Crystal & Symmetry & System & Theory & Remark & Lattice thermal conductivity κ_L at 200 K [W m-1 K-1] & Lattice thermal conductivity κ_L at 400 K [W m-1 K-1] & Lattice thermal conductivity κ_L at 600 K [W m-1 K-1] \\
\hline
cubic GaAs & - & point defect Liᵢ, [defect] = 1×10²⁰ cm⁻³, q = +1, ignoring scattering from mobile carriers & HSE06 (partly with r2SCAN force constants) + T-matrix and Boltzmann transport & the same calculation in r2SCAN missed its lab check on dopants that give free carriers; the defect's scattering is probably a little low & 59.1 & 28.7 & 18.7 \\
4H-SiC & - & point defect B_C, orientation-averaged, quasicubic carbon position in the 4H lattice, uncharged, 1 unpaired e⁻, defect conc. 1 x 10^20 cm^-3 & PBEsol (partly with r2SCAN force constants) + T-matrix and Boltzmann transport & the same calculation in r2SCAN missed its lab check; leaves out scattering by the defect's spin or reorientation; rough, as its electronic state depends on the k-points; the force constants are rough; sensitive to a small gap between the defect's levels & 386 & 169 & 113 \\
wurtzite AlN & - & point defect Siᵢ, direction-averaged, q = +2, n_def = 1e20 cm⁻³, carrier-phonon scattering not included & HSE06 (partly with r2SCAN force constants) + T-matrix and Boltzmann transport & the same calculation in r2SCAN missed its lab check on dopants that give free carriers; the defect's scattering is probably a little low; rough, as a distortion around the defect is nearly unstable & 149 & 93.0 & 69.4 \\
α-Al₂O₃ & - & point defect Nb_Al, direction-averaged, q = +2, n_def = 1e20 cm⁻³, carrier-phonon scattering not included & PBEsol (partly with r2SCAN force constants) + T-matrix and Boltzmann transport & the same calculation in r2SCAN missed its lab check on dopants that give free carriers; the defect's scattering is probably a little low; may not be converged in the phonon mesh & 41.9 & 19.7 & 13.5 \\
cubic diamond (C) & - & point defect Hᵢ, [defect] = 1×10²⁰ cm⁻³, q = -1, ignoring scattering from mobile carriers & HSE06 (partly with r2SCAN force constants) + T-matrix and Boltzmann transport & the same calculation in r2SCAN missed its lab check on dopants that give free carriers; from a small supercell, whose images affect the defect strongly & 2390 & 889 & 663 \\
zinc-blende Ge₀.₅Si₀.₅ & - & point defect Ru_Ge, ordered cell, neutral defect density 1e20 cm⁻³ & PBEsol (partly with r2SCAN force constants) + T-matrix and Boltzmann transport & the same calculation in r2SCAN missed its lab check; from a small supercell, whose images affect the defect strongly; the real, disordered material conducts heat much less well & 99.8 & 52.8 & 36.4 \\
c-BN & - & point defect Si_N, [defect] = 1×10²⁰ cm⁻³, q = -1, ignoring scattering from mobile carriers & HSE06 (partly with r2SCAN force constants) + T-matrix and Boltzmann transport & the same calculation in r2SCAN missed its lab check on dopants that give free carriers; the defect's scattering is probably a little low & 1080 & 388 & 295 \\
diamond cubic Si & Fd3̄m, no. 227 & point defect Cᵢ, uncharged defects, concentration 1×10^20 cm^-3 & r2SCAN + T-matrix and Boltzmann transport & this method missed its lab check; rough, as its electronic state depends on the k-points; rough, as an atom is too loosely held to be harmonic & 94.7 & 54.6 & 39.5 \\
rock-salt MgO & - & point defect Nb_Mg, defect conc. 1E20/cm³, zero charge, 3 unpaired e⁻ & r2SCAN + T-matrix and Boltzmann transport & this method missed its lab check; leaves out scattering by the defect's spin or reorientation & 58.1 & 30.6 & 20.4 \\
zinc-blende AlAs & F4̄3m, no. 216 & point defect In_Al, uncharged defects, concentration 1×10^20 cm^-3 & HSE06 (partly with r2SCAN force constants) + T-matrix and Boltzmann transport & the same calculation in r2SCAN missed its lab check & 54.2 & 31.6 & 22.5 \\
α-BeO & - & point defect N_O, charge state 0, 1 unpaired electron, defect density 1e20 cm⁻³, isotropic average & PBEsol (partly with r2SCAN force constants) + T-matrix and Boltzmann transport & the same calculation in r2SCAN missed its lab check; leaves out scattering by the defect's spin or reorientation & 252 & 152 & 105 \\
diamond-cubic Ge & Fd3̄m, no. 227 & point defect Niᵢ, uncharged defects, concentration 1×10^20 cm^-3 & PBEsol (partly with r2SCAN force constants) + T-matrix and Boltzmann transport & the same calculation in r2SCAN missed its lab check; the host's gap nearly or wholly closes in this functional; rough, as an atom is too loosely held to be harmonic; sensitive to a small gap between the defect's levels & 51.2 & 26.8 & 18.0 \\